Task: estimate the spin-polarised G₀W₀@HSE06 (with r2SCAN+U's spin-orbit coupling added) result for CuO3Sn (P-1) (start: HSE06).
Answer: QP band gap Eg (G0W0/HSE06, with SOC) 3.98 eV, splitting between majority- and minority-spin CBMs (HSE06-based G0W0, SOC included) 0.00 eV and energy of the lowest unoccupied d state above the CBM (G0W0 on HSE06, with SOC) 0.60 eV

Q: What does spin-polarised G₀W₀@HSE06 (with r2SCAN+U's spin-orbit coupling added) give for FeHfMgO6V (R3) (start: HSE06)?
A: The QP band gap Eg (G0W0/HSE06, with SOC) is 2.79 eV, the splitting between majority- and minority-spin CBMs (HSE06-based G0W0, SOC included) is 1.79 eV and the energy of the lowest unoccupied d state above the CBM (G0W0 on HSE06, with SOC) is 0.00 eV.

Task: estimate the spin-polarised G₀W₀@HSE06 (with r2SCAN+U's spin-orbit coupling added) result for Cu3MnNaO6Te (C2) (start: HSE06).
Answer: QP band gap Eg (G0W0/HSE06, with SOC) 2.54 eV, splitting between majority- and minority-spin CBMs (HSE06-based G0W0, SOC included) 0.00 eV and energy of the lowest unoccupied d state above the CBM (G0W0 on HSE06, with SOC) 3.15 eV

Q: What does spin-polarised G₀W₀@HSE06 (with r2SCAN+U's spin-orbit coupling added) give for Ag2CuF2O4S (Cm) (start: HSE06)?
A: The QP band gap Eg (G0W0/HSE06, with SOC) is 5.36 eV, the splitting between majority- and minority-spin CBMs (HSE06-based G0W0, SOC included) is 0.21 eV and the energy of the lowest unoccupied d state above the CBM (G0W0 on HSE06, with SOC) is 0.34 eV.

Task: estimate the spin-polarised G₀W₀@HSE06 (with r2SCAN+U's spin-orbit coupling added) result for Ni2O8Sn3 (R-3m) (start: HSE06).
Answer: QP band gap Eg (G0W0/HSE06, with SOC) 4.90 eV, splitting between majority- and minority-spin CBMs (HSE06-based G0W0, SOC included) 0.00 eV and energy of the lowest unoccupied d state above the CBM (G0W0 on HSE06, with SOC) 1.13 eV

Task: estimate the spin-polarised G₀W₀@HSE06 (with PBEsol+U's spin-orbit coupling added) result for Fe3K2O4 (Ibam) (start: HSE06).
Answer: QP band gap Eg (G0W0/HSE06, with SOC) 1.79 eV, splitting between majority- and minority-spin CBMs (HSE06-based G0W0, SOC included) 0.00 eV and energy of the lowest unoccupied d state above the CBM (G0W0 on HSE06, with SOC) 0.76 eV

Q: What does spin-polarised G₀W₀@HSE06 (with r2SCAN+U's spin-orbit coupling added) give for LiFeCr4S8 (F-43m) (start: HSE06)?
A: The QP band gap Eg (G0W0/HSE06, with SOC) is 1.71 eV, the splitting between majority- and minority-spin CBMs (HSE06-based G0W0, SOC included) is 1.24 eV and the energy of the lowest unoccupied d state above the CBM (G0W0 on HSE06, with SOC) is 0.00 eV.

Q: What does spin-polarised G₀W₀@HSE06 (with PBEsol+U's spin-orbit coupling added) give for AsCo5O8 (F-43m) (start: HSE06)?
A: The QP band gap Eg (G0W0/HSE06, with SOC) is 2.31 eV, the splitting between majority- and minority-spin CBMs (HSE06-based G0W0, SOC included) is 0.39 eV and the energy of the lowest unoccupied d state above the CBM (G0W0 on HSE06, with SOC) is 0.16 eV.